formula, symmetry, theory, remark, energy of mixing from B4PAsSb2 and B4PAsBi2 in the R3m structure [meV/atom]
B8P2As2BiSb3, Pm, mBEEF, doubtful: it includes the strain energy of another functional's geometry, 0.943